crystal  case  method  remark  mean solute segregation energy relative to the most stable bulk Ir site (negative for binding) [eV]
O solute at the 52.2° asymmetric (3 -4 0)/(2 -11 10) boundary, Σ75, in FCC Ir  lowest-energy configuration from the search, coverage 5.41 nm⁻²  DFT-r2SCAN  not checked against measurements; the solute changed the boundary's structure; a lower structure may exist  -2.38